## InCuGa<sub>2</sub>O<sub>4</sub> in P-6m2, No. 187
SevenNet-0 (machine-learned potential) results
average volume per atom: 12.7 Å³ per atom

## Ti<sub>3</sub>Ru<sub>2</sub>Sn<sub>3</sub> in P-62m, No. 189
PBEsol results
N(E) within ~0.2 eV of E<sub>F</sub>: 0.467 states/eV per atom
polycrystalline shear modulus in the Voigt-Reuss-Hill approximation: 66.54 GPa
Hill Young's modulus E<sub>H</sub>: 173.0 GPa
single-crystal elastic constant C11: 238.5 GPa
single-crystal elastic constant C12: 119.6 GPa
single-crystal elastic constant C13: 82.50 GPa

## Ba<sub>2</sub>Ag<sub>2</sub>CoO<sub>2</sub>Se<sub>2</sub>(100) in I4/mmm, No. 139, 6.0 Å film
HSE06 results
remark: doubtful
electron affinity (EA): 3.22 eV

## Cd<sub>2</sub>ZnS<sub>2</sub>Te in Imm2, No. 44
r2SCAN results
formation enthalpy: -0.72 eV/atom

## HgZn<sub>2</sub>Se<sub>3</sub> in Cc, No. 9, substitutional bismuth on the mercury site (BiHg), 1 in 6
LDA results
remark: doubtful: it includes the strain energy of another functional's geometry
substitution energy: 1.40 eV

## Rb<sub>2</sub>NbO<sub>3</sub>F(100) in I4mm, No. 107, 10.0 Å film
LDA results
electron affinity (EA): 3.23 eV

## MgPd<sub>2</sub>Cu in P4/mmm, No. 123, neutral boron at an interstitial site (B<sub>i</sub>), 32-atom cell
HSE06 results
N(E) within ~0.4 eV of E<sub>F</sub>: 0.197 states/eV per atom

## V<sub>3</sub>GaC in Cmcm, No. 63, substitutional boron on the carbon site (B<sub>C</sub>), 1 in 6
optPBE-vdW results
remark: doubtful: it includes the strain energy of another functional's geometry
substitution energy: 0.89 eV

## Nb<sub>2</sub>Pt<sub>3</sub>S<sub>6</sub>Se<sub>4</sub> in P3m1, No. 156, neutral antisite platinum on the sulfur sublattice (PtS) (site 3 of 6), 45-atom cell, from the pure elements
vdW-DF3-opt2 results
remark: doubtful: it includes the strain energy of another functional's geometry
formation energy: 1.08 eV

## Li<sub>2</sub>HgBr<sub>4</sub> in P-42m, No. 111, neutral lithium vacancy (VLi), 28-atom cell, from the pure elements
optB88-vdW results
formation energy: 4.13 eV

## La2AgSi in P21/m, (010) surface, 8.8 Å film
r2SCAN results
mean NN distance: 2.937 angstrom
film thickness measured between the outermost atomic centers: 6.739 angstrom
separation of the closest pair of atoms: 2.705 angstrom

## AuCu<sub>2</sub>InSn<sub>4</sub>(10-10) in P-3m1, No. 164, 11.3 Å film
HSE03 results
remark: doubtful: it includes the strain energy of another functional's geometry
surface energy per unit area: 0.55 J/m^2

## pyrite-type PtN<sub>2</sub>, substitutional rhodium on the platinum site (RhPt), 1 in 16
HSE06 results
remark: doubtful: it includes the strain energy of another functional's geometry
substitution energy: 0.15 eV

## Na<sub>6</sub>MgSn<sub>2</sub> in C2/m, No. 12
HSE06 results
calculated band gap E<sub>g</sub>: 0.00 eV

## Mn2Zn5Ga in Pbam, neutral Zn vacancy (site 3 of 3), 32-atom cell, from the pure elements
r2SCAN+rVV10 results
formation energy: 1.25 eV

## LuCuO2 in R-3m, (11-20) surface, 6.8 Å film
HSE06 results
IP: 4.99 eV